First-principles data

Au₂Zr₃Hf in P4mm, #99, (110) facet, d_slab = 6.9 Å | MGGAC | work function: 3.93 eV
Zn₂Co₃Ge₂, (0001) slab, film thickness ~13 Å, plane indexed on the ordered lattice | vdW-DF2 | work function: 4.55 eV
WTa₂B₂ in P4/mbm, #127, (100) facet, d_slab = 9.1 Å | DFT-HSE06 | work function: 4.21 eV
GaPd₂Sc in P6₃/mmc, #194, (101̄0) facet, d_slab = 3.7 Å | DFT-r2SCAN | work function: 3.90 eV
InTi₅ in Amm2, #38, (010) facet, d_slab = 7.3 Å | DFT-HSE06 | work function: 3.33 eV
Mn2Fe in C2/c, (001) surface, 3.9 Å film | vdW-DF-cx | work function: 4.94 eV
Ga₂Cu₄LaCa₂ in C2/m, #12, (110) facet, d_slab = 7.8 Å | DFT-r2SCAN | work function: 3.18 eV
Cu₂YLaSi₂ in P3̄m1, #164, (112̄0) facet, d_slab = 6.2 Å | DFT-r2SCAN (remark: doubtful: the cells may differ in a second way, such as a distortion that only some of them made, so their differences needn't come from the stated change) | work function: 3.81 eV
Ni₄Pt₅ in C2/m, #12, (100) facet, d_slab = 8.0 Å | DFT-r2SCAN | work function: 4.61 eV
Ca2PtAu in P21/m, (010) surface, 4.4 Å film | DFT-PBEsol | work function: 3.18 eV
NiNb₈ in I4/mmm, #139, (110) facet, d_slab = 13.5 Å | DFT-r2SCAN | work function: 4.65 eV
Sn₄Ru in Ccce, #68, (010) facet, d_slab = 11.8 Å | DFT-PBEsol | work function: 4.05 eV
CuRh₂W, (100) slab, t_film ≈ 8 Å, surface ∥ parent {110}_tet | DFT-HSE06 | work function: 4.79 eV
YbCu2Si2, (100) film, about 8 Å thick, with Au for the outermost Cu | DFT-r2SCAN | work function: 4.42 eV
GaRhFeZr in F4̄3m, #216, (110) facet, d_slab = 4.3 Å | DFT-r2SCAN | work function: 3.94 eV
FeIrCaGe₂ in I4̄m2, #119, (100) facet, d_slab = 6.1 Å | DFT-r2SCAN | work function: 4.03 eV
TiSiSb, (100) slab, ~9 Å thick, indexed on the ordered crystal's axes, outermost Ti replaced by Hf | DFT-PBEsol | work function: 4.11 eV
CsF₂, (001) slab, ~11 Å thick | DFT-r2SCAN | work function: 7.19 eV
PtCo₅Mn₆ in Immm, #71, (001) facet, d_slab = 12.1 Å | DFT-PBEsol | work function: 4.69 eV
GaRu₃Ti₂ in P4/mmm, #123, (110) facet, d_slab = 8.6 Å | optPBE-vdW | work function: 4.72 eV
Al₂Mo in Cmcm, #63, (001) facet, d_slab = 9.2 Å | DFT-r2SCAN | work function: 4.31 eV
Bi₂Ag₂Sr in P4/nmm, #129, (100) facet, d_slab = 4.7 Å | DFT-r2SCAN (remark: doubtful) | work function: 3.60 eV
Pd2AsTe in P-6m2, (11-20) surface, 4.0 Å film | WC | work function: 4.61 eV
Heusler AlCo₂Ti in Fm3̄m, #225, (110) facet, d_slab = 8.1 Å | DFT-r2SCAN | work function: 4.48 eV